crystal & symmetry & system & theory & calculated band gap [eV] \\
\hline
Zr3S5Te & P3m1 & at 3 GPa & HSE06+D3(BJ) & 0.00 \\